DFT results

NaCl (space group P42/mnm) by DFT (r2SCAN) => mean electronic relative permittivity 1.994, long-wavelength refractive index (mean over directions) 1.412, birefringence (extraordinary less ordinary index) -0.001; vs experimental value: NaCl (NaCl structure, Fm-3m): electronic permittivity 2.25 (square of refractive index); NaCl (rock salt, Fm-3m): refractive index 1.54 (at 2000 nm)
Ca2Mg3CdSb4 (space group Cm) by DFT (PBEsol) (remark: doubtful) => mean electronic relative permittivity 12.11, long-wavelength refractive index (mean over directions) 3.480
Li2Ag2TiS4 (space group I-42m) by DFT (r2SCAN) => mean electronic relative permittivity 5.162, long-wavelength refractive index (mean over directions) 2.272
Na2In4I3Cl3 (space group C2) by DFT (PBEsol) => mean electronic relative permittivity 6.646, long-wavelength refractive index (mean over directions) 2.578